DFT results

rhombohedral KAl7Si2F30 (R-3)
functional: r²SCAN
volumetric mass density: 3.09 g cm⁻³
energy relative to competing phases: 24 meV/atom
cohesive energy: 5.25 eV per atom

rhombohedral LiZnSnSbO6 (R3)
functional: G0W0 from r2SCAN
bandgap calculated with G0W0: 4.49 eV

TbNi3GaB (P6/mmm)
functional: revTPSS
ΔEf: -0.59 eV per atom

double perovskite La2MgGeO6
functional: r²SCAN
magnetic moment: 0.00 Bohr magnetons per atom

orthorhombic SnGe2O5 (Pbam)
functional: r²SCAN
ΔEf: -1.54 eV per atom

tetragonal Sr2ZnAsN (P4/mmm)
functional: r²SCAN
calculated bandgap energy: 0.00 eV

AgAuSe2 (C2/m)
functional: r2SCAN+rVV10
magnetic moment: 0.00 Bohr magnetons per atom

K2Ba2(O2)3 (I213)
functional: r²SCAN
calculated bandgap energy: 3.67 eV

Li6SrCa3P2N8 (P21/c), (12-2) surface
functional: r²SCAN
surface energy: 0.79 J m⁻²

monoclinic CdZn3(OH)Se3Cl (P21/m)
functional: HSE06+D3
ΔEf: -0.95 eV per atom

monoclinic AgZn23O24 (C2/m)
functional: r2SCANh
calculated bandgap energy: 1.20 eV

RbLi2Sc3O6 (R3m)
functional: G0W0 from r2SCAN
bandgap calculated with G0W0: 6.21 eV